Simulation summary

Q: What does PBEsol give for Tl$_{3}$Br$_{2}$I (space group P$\bar{6}$m2, hexagonal) (+0.5% uniaxial strain along [0001])?
A: The mean transverse strain ε$_{trans}$ is -0.189 %.